Within PBEsol, Al3GaN3P in P6_3mc, No. 186 (remark: doubtful: it includes the strain energy of another functional's geometry) is found to have an energy of mixing from Al3GaN4 and Al3GaP4 in the P63mc structure of 172.1 meV/atom.